Calculated properties

When a free-standing (110) slab, 1.13 nm thick, of cobalt disilicide (Fm3̄m) (6 atomic layers, with 5 O atoms/nm² adsorbed in an ordered layer on the top face) is calculated with DFT-r2SCAN, the density of states at the Fermi energy per conductor atom is 0.414 states/(eV atom). We ran DFT-r2SCAN on an O atom (bonded to 2 In and 1 Ga; to 3 In and 1 Ga without the defect; 2.84 Å from the defect) at an O vacancy holding one H (charge +1; as H on metal; the missing O was bonded to 2 In and 2 Zn; nearest metals Zn at 1.7 Å, Zn at 2.0 Å, In at 2.1 Å, In at 3.0 Å and In at 3.5 Å) in non-crystalline InGaZnO₄ formed by cooling at 270 kelvin per picosecond (remark: not checked against measurements; a learned potential made the glass; without the cell's charged background, about 0.2 eV higher per unit of positive charge; with the core hole its sign may differ) and found that its initial-state chemical shift of the O 1s binding energy from its mean in the defect-free film is -0.15 eV and its initial-state O 1s core-level binding energy shift relative to the same atom in the defect-free structure is -0.17 eV. When the gas-phase dissociation SnH2Me2 → SnH2Me + CH3 is calculated with r²SCAN-D4//ωB97X-D3(BJ) (remark: not checked against measurements), the bond strength (BDE, 0 K) is 2.68 eV. When O on N's site next to a vacancy of N in beta-Si3N4 (P63/m) (charge 0, on the N site with 3 Si at 1.73 Å and the N site with 3 Si at 1.73 to 1.74 Å, atom: N with 3 Si at 1.71 to 1.72 Å, 3.1 Å from the defect) is calculated with HSE06 ΔSCF on r²SCAN geometries (remark: such values missed their lab check), the N 1s binding energy shift with respect to the corresponding site in the pristine bulk is -0.58 eV and the N 1s core-level shift with respect to the site-averaged pristine bulk value is -0.47 eV. We ran r²SCAN-D4//ωB97X-D3(BJ) on the gas-phase electron-impact dissociative ionization Y(SH) + e⁻ → SH⁺ + Y + 2e⁻ (remark: not checked against measurements; an atom's spin-orbit lowering may be too small) and found that its 0 K thermochemical threshold energy is 13.99 eV. When a freestanding TiO₂ thin film with (110) surfaces and 4 cation layers derived from the orthorhombic α-PbO₂-type structure (Pbcn) (indexed on a 4.5 × 5.5 × 4.9 Å cell, bare) is calculated with r²SCAN on r²SCAN+rVV10 geometries (remark: not checked against measurements; these methods wrongly put other TiO2 phases below rutile), the energy relative to bulk rutile (P42/mnm) is 298.5 meV per cation and the bulk energy difference ΔE (parent crystal minus P42/mnm rutile) is -19.5 meV per cation. We ran r²SCAN+rVV10 on a gain peak (mostly the symmetric N-H stretch of NH2 bonded to two Ru) in the infrared difference spectrum (after less before, reacting groups only, field normal to the surface, 20 cm-1 line width) of the step NH3 → NH2* + H* (NH3 dissociates at a bond to H) on uncovered (0001) face of ruthenium (1.0 nm² cell) (remark: not checked against measurements; the product may have lower forms) and found that its gain in integrated IR intensity per cell, taken as that of one line of matching height is 1.8 km/mol. We ran rev-vdW-DF2 on an ordered monolayer of the sulfonic acid C18H38O3S (R-SO3H → RSO3* + ½ H2, R = octadecyl) on bare Mo(110) (3.58 molecules per nm², 1 per cell) (remark: this kind of calculation missed its lab check; such tilts were far too large) and found that its polar angle of the tail axis measured from the substrate normal is 52 deg. When Zr replacing Al in w-aluminium nitride (in its lowest form at each charge) is calculated with DFT-r2SCAN (remark: not checked against measurements), the lowest principal value of the force dipole tensor at defect charge q = 0 (positive when it dilates the crystal) is 7.7 eV, the second-largest principal component of the elastic dipole tensor for charge state 0 (positive if the defect expands the lattice) is 14.0 eV and the maximum eigenvalue of the elastic dipole tensor P_ij for q = 0 (positive = expansive) is 17.4 eV. When a Cl atom (bonded to Ti; one of 4 alike) of intact adsorbed TiCl4 on O-terminated TiN(111) (1 ML of O on the sites of the next N layer, with H on one third of the O atoms) (coverage 1.08 per nm²) is calculated with r²SCAN on r²SCAN+rVV10 geometries (remark: an idealized termination), the ground-state Bader charge of Cl is -0.53 e, the final-state Bader charge of Cl, including the core-hole charge is 0.04 e, the ΔN_Bader of the adsorbate (core-hole state minus ground state, overestimates charge transfer) is 0.68 and the difference between the highest and lowest initial-state Cl 2p3/2 shifts of like atoms is 0.14 eV. When the gas-phase dissociation InMe(OMe)2⁺ → InMe(OMe) + OCH3⁺ (rearranged) is calculated with ωB97M-V//ωB97X-D3(BJ) (remark: not checked against measurements), the reaction energy for dissociation at 0 K is 1.75 eV. We ran DFT-PBEsol on gadolinium-doped wurtzite GaN (8.33% of cation sites) ((0001) film at +2% biaxial strain, one quasi-random Ga44Gd4N48 cell) (remark: the same calculation in r2SCAN+rVV10 missed its lab check) and found that its ε∞ (E ⊥ c) is 6.34 and its ε_∞ parallel to c is 6.39. We ran r²SCAN+rVV10 on Pt_ad on free-standing ML β-As (remark: the same atoms are lower as another defect; depends on the cell's size; not checked against measurements) and found that its neutral defect formation energy referenced to fcc Pt is 2.07 eV. When the etch step (*Si)(*SiH)2SiF + F2(g) → (*SiH)2SiF2 + *SiF (F2 breaking the Si-Si back bond) on H-terminated Si(110) (one H per surface Si atom) (1.25 nm² cell) is calculated with HSE06-D3(BJ)//r²SCAN+rVV10 (remark: its k-points omit Γ, so the gap may be too wide), the calculated initial thin-slab band gap including surface states is 2.51 eV, the E_HOMO − E_vac of the slab before reaction is -5.70 eV, the position of the slab's lowest empty level prior to reaction, with the vacuum level set to zero is -3.18 eV, the calculated electronic band gap of the thin slab model at the end of the step, including surface states, with any evolved gas removed is 2.52 eV, the highest occupied orbital energy ε_HOMO of the slab relative to E_vac (post-step, any volatile product removed) is -6.02 eV and the lowest unoccupied eigenvalue of the reacted slab, referenced to the vacuum level, with no gas-phase products present is -3.50 eV. When the yttrium rhodium silicide YRh₂Si₂ (I4/mmm) (averaged over orientations, single crystal with fully diffuse surfaces) is calculated with PBEsol + a Boltzmann size-effect model (remark: not checked against measurements; its bulk resistivity comes from a calculation that missed its lab check), the ρ_film (5 nm, 295 K) is 36.0 μΩ cm, the ρ_film (10 nm, 295 K) is 27.7 μΩ cm, the ρ_film (20 nm, 295 K) is 23.2 μΩ cm and the ρ_film (50 nm, 295 K) is 20.5 μΩ cm. We ran PBEsol ΔSCF on r²SCAN+rVV10 geometries on an F atom (bonded to Ge, and to Cu of the surface; F-Ge 1.97 Å, F-surface Cu 2.01 Å; one of 2 alike) of intact adsorbed GeF4 on uncovered (111) face of copper (coverage 1.14 per nm²) (remark: its lab check passed, but had no case like this; at best metastable, as a reacted form is lower) and found that its F 1s binding energy (referenced to the Fermi level, calibrated to one measured line) is 683.01 eV.